DFT results

r2SCAN with independent particles and HSE06's gap predicts that BBrSe (space group Pnma) (gap: HSE06, wavelength: 589, thickness: 500) has an ion-clamped dielectric constant within the independent-particle approximation (IPA) of 4.17. r²SCAN gives I2S2 (space group C2) a low-frequency dielectric constant of 7.9. HSE predicts that CaF2MoO3 (space group Cc) has a calculated minimum direct band gap of 4.26 eV. r2SCAN+U predicts that Li2CoCrO4 (space group P2/m) has a highest magnetic moment on any atom of 2.39 Bohr magnetons, a volume magnetization μ_0M of 0.00 T and an energy of the lowest non-ferromagnetic order relative to the ferromagnetic state of -30 meV per magnetic atom. PBEsol, for the best-conducting or the mean polarisation predicts that PdAlSi (space group F-43m) (wavelength: 633, thickness: 10) has a lowest plasmon energy for the most conductive or the average polarisation of 17.69 eV. rev-vdW-DF2 predicts that BrFTl2 (space group I4/mcm) has a formation enthalpy of -1.28 eV atom⁻¹. r²SCAN predicts that InK2Pd2 (space group P4/nmm) has a mass density of 3.36 g/cm3, an energy above the lowest-energy combination of other phases of 60 meV/atom, a cohesive energy per atom of 2.74 eV atom⁻¹ and a density of states at the Fermi level of 0.50 per eV per atom. a calculation of effective masses (r2SCAN on HSE06's structure, without spin-orbit coupling) predicts that Ge2SeS (space group Pmc21) has a magnitude of the exchange splitting of the valence band edge of 0.00 eV and a r2SCAN mean effective mass m* of the heavier carrier type of 1.06 m_0. DD-r2SCANH with spin-orbit coupling predicts that Be2Ga2O5 (space group C2221) has a calculated band gap E_g of 6.99 eV. DD-r2SCANH with spin-orbit coupling gives Rb2Tl3InCr6O24 (space group C2/m) a calculated band gap E_g of 3.87 eV. r2SCAN+rVV10 gives CuMnP2S6 (space group C2) a formation enthalpy of -0.46 eV atom⁻¹. the learned potential PET-MAD, at its own relaxed structure and not DFT's gives B2HSi3Th3 (space group P-62m) a MLIP-relaxed volume of 17.35 Å3/atom, a MLFF-predicted E_form after MLFF relaxation of -0.611 eV atom⁻¹ and an energy relative to competing phases from a machine-learning potential at its own optimized geometries of 104 meV/atom. r²SCAN gives F6I2Mo (space group Fmmm) an energy width ΔE of the transparent range above the lowest plasmon resonance of 1.27 eV, a width of the photon-energy interval showing hyperbolic behaviour of 2.76 eV, a metric chroma (C*) of 2, a CIELAB L* of 65, a color coordinate a* of 2 and a b* component in CIE L*a*b* color space of 0.00. r²SCAN gives Ir7Sc (space group Fm-3m) a ⟨σ_abs⟩/V over the 700–1350 nm band for a small sphere in H₂O of 2.3 μm² per μm³ and a ⟨σ_abs⟩/V over the 400–700 nm band for a small sphere in H₂O of 10.2 μm² per μm³. GGA-PBEsol gives CO6SeSr2 (space group Pm) an average volume per atom of 14.0 Å3/atom. r2SCAN+rVV10 predicts that Zr2CTe2 (space group R-3m) has a majority-minus-minority spin polarisation of the current of 0.0 %, a Fermi velocity (RMS average) of 4.17 10⁵ m/s, a minimum directional plasma frequency of 1.27 eV, a ρ_0λ of 17.8 10⁻¹⁶ Ω m², a resistivity times electron mean free path along the axis where the product is smallest of 12.7 10⁻¹⁶ Ω m² and a worst-axis ρλ product of 89.0 10⁻¹⁶ Ω m². r2SCAN+rVV10 gives Bi2IBr (space group C2/m) an average volume per atom of 37.3 Å3/atom. r2SCAN+rVV10, for the best-conducting or the mean polarisation gives NaCl-type HgTe a lowest plasmon energy for the most conductive or the average polarisation of 1.37 eV. HSE predicts that C3Ca3CoN3 (space group P63/m) has a calculated minimum direct band gap of 2.02 eV. r2SCAN+rVV10 gives LiPb (space group R-3m) a mass density of 8.10 g/cm3, a cohesive energy per atom of 2.67 eV atom⁻¹ and a density of states at the Fermi level of 0.172 per eV per atom. GGA-PBE predicts that BaKP2Si (space group Fmmm) has a mass density of 2.99 g/cm3, an energy above the lowest-energy combination of other phases of 197 meV/atom, a cohesive energy per atom of 3.38 eV atom⁻¹ and a density of states at the Fermi level of 0.13 per eV per atom. r2SCAN+rVV10 predicts that Ba5Zr5Ge2S19 (space group P21) (remark: without LO-TO splitting) has a maximum zone-center phonon frequency (no LO-TO splitting) of 446 cm-1. time-dependent LDA predicts that BOs (space group P-6m2) has a position of the main maximum of −Im(1/ε) in TD-DFT of 30.3 eV. GGA-PBEsol gives Bi2O6PdZn (space group P21/c) (remark: without LO-TO splitting) a maximum zone-center phonon frequency (no LO-TO splitting) of 564 cm-1. HSE predicts that CuGa2LiTe4 (space group I-4) has a calculated band gap E_g of 1.81 eV. r2SCAN+rVV10, averaged at 300 K predicts that Cs2O3Sn2 (space group C2/c) has an average hole effective mass of 0.32 m_0. r2SCAN with spin-orbit coupling gives As3BiGeRh6 (space group P-6m2) an average spin splitting at the Fermi level (r2SCAN) of 54 meV. GGA-PBEsol predicts that SeTi (space group P63/mmc) (wavelength: 633, thickness: 200) has a minimum ħω_p over polarizations of 2.82 eV, a reflectivity R(λ = 633 nm) of 54 %, a −ε′/ε″ (633 nm) of 0.03, a CIELAB L* of 78, a color coordinate a* of -1 and a b* component in CIE L*a*b* color space of 3. r2SCAN+rVV10 predicts that S4SiSn2 (space group C2/c) has a calculated band gap E_g of 1.54 eV. As measured, S4SiSn2 (monoclinic, P21/c) has a band gap of 2.0 eV. an independent-particle absorption spectrum (r2SCAN, shifted to HSE06's gap) gives Ge2S7Sr7Te2 (space group Pmn21) (remark: by direct transitions alone, 0.12 eV above the indirect gap) an E(α = 1 μm⁻¹) of 1.22 eV. r²SCAN gives AgO3Ra2 (space group C2/m) an average volume per atom of 19.7 Å3/atom. r2SCAN, at 300 K with vibrations predicts that CaCd3Ge4P8 (space group P-4) has a vibrationally corrected r²SCAN volume at room temperature of 23.34 Å3/atom.